Simulation summary

Task: estimate the RPBE result for a Si dangling bond (backed by three Si, a centre of the Pb family) near the interface of SiO2 on (110) silicon (0.7 Å into the Si from interface 2, total charge 0, reaction: Si• + HF → Si-F + H) (remark: one path at one site in one model; the released atom ends up bonded, not free; an end point may not be fully relaxed; the path dips below its start; not checked against measurements).
Answer: reaction energy ΔE_r (E_FS − E_IS) -0.33 eV

Q: What does CCSD(T)//ωB97X-D3(BJ) give for the dissociative (e,2e) reaction of gas-phase HfOBr leading to neutral HfBr and the O⁺ ion (remark: not checked against measurements)?
A: The thermodynamic threshold (T = 0 K) is 21.01 eV.

Q: What does r2SCAN+rVV10 give for the etch step F2(g) → F (on a further Si and a further Si) + F (on its neighbour Si), with the surface's Si-Si parted (the first reaction of F2 near the Si-Si back bond of (*Si)2(*SiH)SiF) on Si(100)-(2×1), with one H on each dimer atom (1.18 nm² cell) (remark: not checked against measurements)?
A: The ΔE_rxn (separated reactants → product) is -5.65 eV.

Task: estimate the rev-vdW-DF2//r2SCAN+rVV10 result for the etch step XeF2(g) → F (on 3 Rh) + XeF (on 1 Rh) (XeF2 breaking its Xe-F bond) on clean Rh(111) (0.99 nm² cell) (remark: not checked against measurements; its electronic state is in doubt; r2SCAN+rVV10's magnetism here may be an artefact).
Answer: ΔE_rxn (separated reactants → product) -1.85 eV

Q: What does r2SCAN+rVV10 give for the reaction Ta(NMe2)5 → C10H29N5Ta* + H* (by C-H scission; Ta(NMe2)5 = pentakis(dimethylamido)tantalum) at a full inhibitor layer of bis(dimethylamino)dimethylsilane (bound by SiMe2(NMe2)2 → SiC6H17N2* + ½ H2; 1.9 per nm²), less one molecule per cell, on clean Ru(0001) (1.57 nm² cell)?
A: The net Bader charge of the reacting Ru atom at the TS is 0.05 e, the net Bader charge of the reacting C atom at the TS is 0.27 e and the net Bader charge of the reacting H atom at the TS is -0.08 e.

Task: estimate the LAK on r2SCAN geometries result for an O atom (bonded to 3 In and 1 Zn; 2.96 Å from the defect) at an O vacancy holding one H (charge +1; as H on metal; the missing O was bonded to 2 In, 1 Ga and 1 Zn; nearest metals Ga at 2.0 Å, Zn at 2.2 Å, In at 2.4 Å, In at 2.6 Å and In at 2.8 Å) in amorphous 4:1:1 indium-gallium-zinc oxide (remark: such values missed their lab check; a learned potential made the glass).
Answer: ¹⁷O quadrupolar coupling constant C_Q -1.79 MHz

Task: estimate the ωB97M-V//ωB97X-D3(BJ) result for gaseous CuF(NH2) (name: amidofluorocopper) (remark: not checked against measurements).
Answer: vertical ionisation energy (VIE) 10.07 eV

Q: What does rev-vdW-DF2 give for an adlayer of CH3C on the Si-terminated (10-12) surface of NbSi2 (1.53 nm² cell) (remark: not checked against measurements; the surface itself rearranges)?
A: The mean formation energy per adsorbate at 6.5 per nm², against CH4(g) and H2(g) is 1.83 eV, the mean formation energy per adsorbate at 7.8 per nm², against CH4(g) and H2(g) is 1.94 eV, the mean formation energy per adsorbate at 9.8 per nm², against CH4(g) and H2(g) is 2.20 eV and the mean formation energy per adsorbate at 10.4 per nm², against CH4(g) and H2(g) is 2.36 eV.

Q: What does r2SCAN meta-GGA give for a freestanding nanowire (growth direction [001], diameter 1.91 nm) of copper dialuminide (CuAl2) [I4/mcm] (96 atoms per repeat, as Al64Cu32) (remark: not checked against measurements)?
A: The energy per atom relative to the bulk crystal at 0 K is 0.269 eV atom⁻¹ and the effective surface energy γ_eff at 0 K (excess energy per nominal area) is 1.43 J m⁻².

Task: estimate the harmonic transition-state theory on optB88-vdW//rev-vdW-DF2 result for the reaction Co(CH3C(CH2)CH3)Cl* → CoCl* + CH3C(CH2)CH3* on Al/Co-terminated CoAl(110) (remark: the same calculation in rev-vdW-DF2 missed its lab check on barriers; the program warned about an electronic state; the saddle has no imaginary mode on a rigid slab).
Answer: log10(k_rev/s⁻¹) at 300 °C, per site at unit coverages 3.9

Task: estimate the r2SCAN+rVV10 result for trisilylamine adsorbed on hydroxylated wurtzite ZnO(10-10), with 3.0 terminal OH, 3.0 bridging OH and 3.0 H2O per nm² (coverage 0.75 per nm², intact) (remark: at best metastable, as a reacted form is lower in r2SCAN+rVV10).
Answer: smallest interatomic distance between non-bonded adsorbate H and surface Zn atoms 2.61 Å and largest Δr(Si–N) upon adsorption 0.010 Å

Task: estimate the r2SCAN meta-GGA result for C11b Hf2Cu (r2SCAN structure).
Answer: average Fermi velocity 4.74 ×10⁵ m/s

Task: estimate the r2SCAN meta-GGA result for S segregated to the Ir(111)/Ru(0001) coherent interface (substituting for Ir 3.7 Å from the interface plane, one solute atom per 0.77 nm², matched at 1:1 surface cells, rotated by 0°, Ru strained by 0.5% and 0.5%) (remark: not checked against measurements; an idealized interface, with no sites tried inside the Ru).
Answer: energy of the segregated solute minus that of the solute on a substitutional site in bulk Ir -0.03 eV

Q: What does LAK on r2SCAN geometries give for a Ga atom (neighbours O at 1.81, 1.87 and 1.89 Å; nearest metal In at 2.93 Å; 2.34 Å from the defect) with the most spin in its sphere at an O vacancy holding one H (charge 0; as H on metal; the missing O was bonded to 1 In, 1 Ga and 2 Zn; nearest metals Zn at 1.7 Å, In at 2.1 Å, Ga at 2.3 Å, Zn at 2.4 Å and In at 3.4 Å) in a-InGaZnO4 obtained at a quenching rate of 270 K ps⁻¹ (remark: not checked against measurements; a learned potential made the glass; it may ionize in a larger cell; the isotropic part lacks core polarization; this form is never the stable one in HSE06)?
A: The isotropic hyperfine coupling a_iso of gallium-69 is 1543 MHz, the ⁶⁹Ga principal HFCC (smallest in magnitude) is 1479 MHz, the intermediate-magnitude principal value of the ⁶⁹Ga hyperfine tensor is 1483 MHz and the largest-magnitude principal value of the ⁶⁹Ga hyperfine tensor is 1666 MHz.

Task: estimate the HSE06 hybrid DFT result for one N atom replacing one O atom in amorphous In-Ga-Zn oxide (In:Ga:Zn atomic ratio 2:3:1) (at an O site originally bonded to Ga at 1.87 Å, Ga at 2.04 Å, In at 2.26 Å, In at 2.41 Å) (remark: a learned potential made the glass; not checked against measurements, and a related check on crystals missed; the RPA puts such levels lower in energy; one site in one model; may include the glass's own relaxation).
Answer: (+1/-1) CTL below the CBM 1.25 eV

Q: What does HSE06 hybrid DFT give for H at an interstitial site in corundum (aluminium oxide) (net spin 0 μB at charge +1 and 1 μB at charge 0) (remark: one charge is never the lowest (negative U); one vibration describes it poorly; such values missed their lab check)?
A: The Huang-Rhys parameter for charge state +1, from the relaxed geometry of charge state 0 is 27, the energy of the effective phonon mode at charge +1, 1D configuration coordinate for the +1/0 transition is 164 meV and the energy of the effective phonon mode at charge 0, 1D configuration coordinate for the +1/0 transition is 73 meV.

Q: What does r2SCAN meta-GGA give for polar orthorhombic (Pca21) Hf0.5Zr0.5O2 with Mg on 3.12% of the cation sites and compensating vacancies on 1.56% of the O sites ((001) film at -1% biaxial strain, one quasi-random Zr16Hf15MgO63 cell, lowest unconstrained path found for polarization reversal in 32 formula units) (remark: not checked against measurements; the path passes a structure below both polar states)?
A: The energy barrier to polarisation reversal, ΔE_b is 32.7 meV per formula unit.

Q: What does HSE06 ΔSCF on r2SCAN+rVV10 geometries give for a surface Zr atom (bonded to 6 O, and to N of the adsorbate; 1.8 Å below the adsorbate-free surface's top heavy atom; one of 2 alike) beside reacted benzotriazole (split into C6H4N3 (on Zr) and H (on O)) on hydroxylated (-111) face of monoclinic-phase ZrO2 bearing 4.5 bridging OH groups per square nanometer (coverage 0.75 per nm²) (remark: its lab check passed, but had no case like this; other products may be lower; less sure for a transition metal in a compound)?
A: The binding energy offset of the zirconium 3d5/2 photoemission peak from the substrate's own peak is 0.03 eV.

Task: estimate the r2SCAN with semicore states result for a Ga atom (bonded to 5 O at 1.92 to 2.04 Å) in amorphous In-Ga oxide (In:Ga = 3:1) (defect-free, quenched sample 1) (remark: such values missed their lab check; a learned potential made the glass).
Answer: ⁷¹Ga C_Q 17.8 MHz

Q: What does r2SCAN+rVV10 give for a vacuum-separated Hf0.5Zr0.5O2 (111) slab containing 3 cation planes and constructed from the nonpolar orthorhombic structure (space group Pbcn) (indexed on a 4.9 × 5.7 × 5.2 Å cell, Hf and Zr in alternate planes, bare) (remark: this method missed its lab check; it may have no barrier to the lower form; only metastable)?
A: The relaxation of the metal-layer spacing d_1,2 compared with the bulk crystal (first layer on the side with the higher vacuum energy level) is -0.3 % and the relaxation of the metal-layer spacing d_2,3 compared with the bulk crystal (first layer on the side with the higher vacuum energy level) is -0.2 %.

Q: What does r2SCAN+rVV10 give for polar orthorhombic (Pca21) HfO2 with Si on 3.12% of the cation sites and uncompensated vacancies on 1.56% of the O sites (stress-free, one quasi-random Hf31SiO63 cell, single domain, axis 1 the long one and 3 along the polarization as counted from fluorite) (remark: not checked against measurements)?
A: The elastic constant C11 is 385 GPa, the elastic constant C22 is 406 GPa, the elastic constant C33 is 393 GPa, the elastic constant C23 is 136 GPa, the elastic constant C13 is 114 GPa and the elastic constant C12 is 151 GPa.

Task: estimate the DFT (PBEsol) result for the (-6 6 5)/(-7 7 1) asymmetric tilt boundary of fcc copper with a 24.7° rotation around the common [110] axis (remark: not checked against measurements; a lower structure may exist; may depend on the cell's size).
Answer: grain boundary energy (γ_gb) 0.91 J m⁻²

Task: estimate the r2SCAN+rVV10 on rescaled PBEsol geometries result for the (833) face of molybdenum (Mo) [Im-3m] (unreconstructed, vicinal to (211)) (remark: not checked against measurements).
Answer: E_surf 3.64 J m⁻²
Experimentally, Mo (Im-3m) has a mean surface energy of 1.96 J/m² (at melting point).

Task: estimate the HSE06 hybrid DFT result for Mn at the Ga position in α-gallium(III) nitride (charge 0, spin 2, about C3v symmetry, nucleus: Ga with 4 N at 1.95 to 1.96 Å, 3.17 Å from the atom with the most spin, mean of 3 alike) (remark: the isotropic part lacks core polarization).
Answer: ⁶⁹Ga A-tensor eigenvalue of least magnitude 5.96 MHz, intermediate-magnitude principal value of the ⁶⁹Ga hyperfine tensor 5.99 MHz and largest-magnitude principal value of the ⁶⁹Ga hyperfine tensor 7.65 MHz